Simulation summary

Q: What does r²SCAN on HSE06 geometries give for the vacancy–silver complex (Va(O)–Ag(Zn)) in wurtzite ZnO [P63mc] (charge +2, spin 1/2, about Cs symmetry, nucleus: Zn with 4 O at 1.96 to 1.98 Å, 3.52 Å from the atom with the most spin)?
A: The CQ(⁶⁷Zn) is 3.12 MHz and the site spin magnetisation (Voronoi-cell integration) is 0.009 electrons.

Task: estimate the HSE06 hybrid DFT result for the zinc–gallium complex (Zn(Al)–Ga(Al)) in w-AlN (charge 0, spin 1/2, about Cs symmetry, nucleus: Zn with 4 N at 1.96 to 2.21 Å, part of the defect, 2.21 Å from the atom with the most spin).
Answer: CQ(⁶⁷Zn) 54.1 MHz, quadrupolar asymmetry parameter ηQ 0.02, site spin magnetisation (Voronoi-cell integration) 0.048 electrons, atomic s spin population ρs (PAW sphere) -0.011 electrons, integrated p spin density inside the atomic PAW sphere 0.016 electrons and d-projected spin magnetization within the atom's PAW sphere 0.046 electrons

Task: estimate the HSE06 hybrid DFT result for Mg on Al's site next to Zn on Al's site in α-Al2O3 [R-3c] (charge +1, spin 3/2, about C1 symmetry, nucleus: Zn with 5 O at 1.90 to 2.07 Å, part of the defect, 5.62 Å from the atom with the most spin).
Answer: CQ(⁶⁷Zn) -17.3 MHz, quadrupolar asymmetry parameter ηQ 0.86, site spin magnetisation (Voronoi-cell integration) 0.146 electrons, atomic s spin population ρs (PAW sphere) -0.026 electrons, integrated p spin density inside the atomic PAW sphere -0.030 electrons and d-projected spin magnetization within the atom's PAW sphere 0.201 electrons